1. bare α-Al2O3(0001), ordered monolayer of the phosphonic acid C2H7O3P (R-PO(OH)2 → RPO3H* + H*, R = ethyl, H* on a surface anion): BEEF-vdW on rev-vdW-DF2 geometries (remark: this kind of calculation missed its lab check; at one density or more, protons moved, so the layer isn't quite the equation's product; at one density or more, includes a rearrangement of the surface) packing density with the lowest energy per molecule (out of 2.56, 3.41 and 5.11) 2.56 molecules/nm²
2. clean (-111) surface of monoclinic ZrO2, ordered monolayer of the phosphonic acid C11H25O3P (R-PO(OH)2 → RPO3H* + H*, R = undecyl, H* on a surface anion): r2SCAN+rVV10 on rev-vdW-DF2 geometries (remark: this kind of calculation missed its lab check; at one density or more, a proton has passed between the heads, so the equation gives their average form; at one density or more, protons moved, so the layer isn't quite the equation's product) packing density with the lowest energy per molecule (out of 2.25 and 4.51) 2.25 molecules/nm²
3. clean tungsten (110) surface, ordered monolayer of the phosphonic acid C6H7O3P (R-PO(OH)2 → RPO3H* + ½ H2, R = phenyl): r2SCAN+rVV10 on rev-vdW-DF2 geometries (remark: this kind of calculation missed its lab check) packing density with the lowest energy per molecule (out of 3.54, 4.04 and 4.72) 4.72 molecules/nm²
4. α-quartz SiO2(0001) with 9.7 geminal silanols per nm², ordered monolayer of the aminosilane C14H16F17NSi (O-H* + R-SiMe2(NMe2) → O-SiMe2R* + HNMe2, R = 1H,1H,2H,2H-perfluorodecyl): rev-vdW-DF2 (remark: this kind of calculation missed its lab check) packing density with the lowest energy per molecule (out of 1.95, 2.44 and 3.25) 1.95 molecules/nm²
5. bare Co(0001), ordered monolayer of the phosphonic acid C11H25O4P (R-PO(OH)2 → RPO3H* + ½ H2, R = 11-hydroxyundecyl): BEEF-vdW on rev-vdW-DF2 geometries (remark: this kind of calculation missed its lab check) packing density with the lowest energy per molecule (out of 3.17, 3.81 and 4.76) 4.76 molecules/nm²
6. clean (-111) surface of monoclinic HfO2, ordered monolayer of the alcohol C18H38O (R-OH → RO* + H*, R = octadecyl, H* on a surface anion): BEEF-vdW on rev-vdW-DF2 geometries (remark: this kind of calculation missed its lab check; at one density or more, protons moved, so the layer isn't quite the equation's product) packing density with the lowest energy per molecule (out of 2.29 and 4.58) 2.29 molecules/nm²
7. clean rhodium (111) surface, ordered monolayer of the thiol C18H38S (R-SH → RS* + ½ H2, R = octadecyl): optB88-vdW on rev-vdW-DF2 geometries (remark: this kind of calculation missed its lab check) packing density with the lowest energy per molecule (out of 4.02, 4.6 and 5.36) 4.02 molecules/nm²
8. clean molybdenum (110) surface, ordered monolayer of the phosphonic acid C6H6F9O3P (R-PO(OH)2 → RPO3H* + ½ H2, R = 1H,1H,2H,2H-perfluorohexyl): BEEF-vdW on rev-vdW-DF2 geometries (remark: this kind of calculation missed its lab check) packing density with the lowest energy per molecule (out of 2.38, 2.86 and 3.58) 3.58 molecules/nm²
9. bare (111) surface of Cu2O, ordered monolayer of the carboxylic acid C7H6O2 (R-COOH → RCOO* + H*, R = phenyl, H* on a surface anion): BEEF-vdW on rev-vdW-DF2 geometries (remark: this kind of calculation missed its lab check; a non-stoichiometric surface may be more stable; at one density or more, not every molecule is bonded to the surface; at one density or more, protons moved, so the layer isn't quite the equation's product; at one density or more, includes a rearrangement of the surface) packing density with the lowest energy per molecule (out of 3.23 and 4.84) 3.23 molecules/nm²
10. clean (001) surface of monoclinic WO3, ordered monolayer of the amine C6H7N (R-NH2 → RNH2*, R = phenyl): optB88-vdW on rev-vdW-DF2 geometries (remark: this kind of calculation missed its lab check) packing density with the lowest energy per molecule (out of 1.84 and 3.69) 3.69 molecules/nm²
11. clean ruthenium (0001) surface, ordered monolayer of the carboxylic acid C9H18O2 (R-COOH → RCOO* + ½ H2, R = octyl): rev-vdW-DF2 (remark: this kind of calculation missed its lab check) packing density with the lowest energy per molecule (out of 3.97, 4.54 and 5.29) 4.54 molecules/nm²
12. bare Cu(111), ordered monolayer of the phosphonic acid C11H23O3P (R-PO(OH)2 → RPO3H* + ½ H2, R = undec-10-enyl): optB88-vdW on rev-vdW-DF2 geometries (remark: this kind of calculation missed its lab check) packing density with the lowest energy per molecule (out of 3.64, 4.55 and 5.21) 4.55 molecules/nm²
13. bare rutile SnO2(110), ordered monolayer of the thiol C4H10S (R-SH → RS* + H*, R = butyl, H* on a surface anion): BEEF-vdW on rev-vdW-DF2 geometries (remark: this kind of calculation missed its lab check; sensitive to the slab's thickness; at one density or more, the slab's gap closes, so charge may pass between its sides) packing density with the lowest energy per molecule (out of 2.33, 3.11 and 4.66) 2.33 molecules/nm²
14. bare TiN(100), ordered monolayer of the amine C6H7N (R-NH2 → RNH2*, R = phenyl): rev-vdW-DF2 (remark: this kind of calculation missed its lab check) packing density with the lowest energy per molecule (out of 3.2, 3.74 and 4.48) 3.20 molecules/nm²
15. clean gold (111) surface, ordered monolayer of the phosphonic acid C8H19O3P (R-PO(OH)2 → RPO3* + H2, R = octyl): rev-vdW-DF2 (remark: this kind of calculation missed its lab check; without the herringbone reconstruction) packing density with the lowest energy per molecule (out of 3.43, 3.92 and 4.58) 3.92 molecules/nm²
16. bare anatase TiO2(101), ordered monolayer of the sulfonic acid C12H26O3S (R-SO3H → RSO3* + H*, R = dodecyl, H* on a surface anion): BEEF-vdW on rev-vdW-DF2 geometries (remark: this kind of calculation missed its lab check) packing density with the lowest energy per molecule (out of 2.58, 3.45 and 5.17) 2.58 molecules/nm²